DFT results

formula  functional  remark  result
the (31-43) twin boundary in hcp Ru  PBEsol + Landauer transport  the same calculation in r2SCAN missed its lab check  resistance–area product (RA) 0.598 fΩ m²; average probability of electron reflection 48.9 %; Landauer conductance divided by cross-sectional area 0.8176 ×10¹⁵ S/m²
asymmetric 52.2° grain boundary (3 -4 0)/(2 -11 10) (Σ75) in fluorite CoSi2  r²SCAN + Landauer transport  this method missed its lab check on pure metals' clean boundaries; a form of nearly equal energy has another resistance; may not be converged  resistance–area product (RA) 2.31 fΩ m²; average probability that an electron coming from the (3 -4 0) grain is reflected 64.9 %; average probability that an electron coming from the (2 -11 10) grain is reflected 65.1 %; Landauer conductance divided by cross-sectional area 0.2812 ×10¹⁵ S/m²
Σ5 (210)[001] symmetric tilt grain boundary in bcc Nb  r²SCAN + Landauer transport  this method missed its lab check  resistance–area product (RA) 0.520 fΩ m²; average probability of electron reflection 49.7 %; Landauer conductance divided by cross-sectional area 0.9562 ×10¹⁵ S/m²
asymmetric 70.5° tilt grain boundary about [110], (0 0 1)/(-2 2 1) in bcc Mo  PBEsol + Landauer transport  the same calculation in r2SCAN missed its lab check; a form of nearly equal energy has another resistance  resistance–area product (RA) 0.848 fΩ m²; average probability that an electron coming from the (0 0 1) grain is reflected 52.4 %; average probability that an electron coming from the (-2 2 1) grain is reflected 50.7 %; Landauer conductance divided by cross-sectional area 0.6078 ×10¹⁵ S/m²